{"formula": "amorphous Al2O3 with 7.2 OH per nm²", "case": "reaction O-H* + Ru(EtCp)2 → O-Ru(EtCp)* + EtCpH (Ru(EtCp)2 = bis(ethylcyclopentadienyl)ruthenium) at a full inhibitor layer of bis(dimethylamino)dimethylsilane (bound by SiMe2(NMe2)2 + H* → SiC4H12N* + C2H7N; 1.8 per nm²), 1.11 nm² cell, gas at 10 Pa", "xc": "transition-state theory on ωB97M-V//r2SCAN+rVV10", "remark": "not checked against measurements; one patch of a glass that a learned potential made; the slab has a lower form; with estimated vibrations", "Arrhenius parameter Ea for the rate constant from the adsorbed state at 250 °C [eV]": 3.67, "log10 of the rate constant from the adsorbed state in s⁻¹ at 250 °C": -23.5, "common logarithm of the rate coefficient for the reverse process (per second) at 250 °C": 9.5, "log10 of the reactive sticking coefficient at 250 °C": -35.0}